DFT results

LDA gives Y6IrO12 (space group R-3) a largest spin moment on one atom of 1.474 μB.
BEEF-vdW predicts that a sheet of CrGaSe3 (space group P21/m) (2 layers) has a largest spin moment on one atom of 3.008 μB.